Calculated properties

When an H atom (of a hydroxyl; nearest O at 0.972 and 2.07 Å; its O has Zn at 2.02 Å (which has 4 O), Ga at 2.14 Å (6 O), In at 2.28 Å (5 O)) at interstitial H (charge +1; as a hydroxyl; nearest metals Zn at 2.4 Å, Zn at 2.5 Å, Ga at 2.6 Å, Zn at 2.7 Å and In at 2.7 Å) in amorphous In-Ga-Zn oxide (In:Ga:Zn = 1:3:2) is calculated with DFT (r2SCAN) (remark: such values missed their lab check, which had only other elements; a learned potential made the glass), the ²H quadrupole coupling constant C_Q is 0.276 MHz and the electric field gradient asymmetry parameter is 0.06.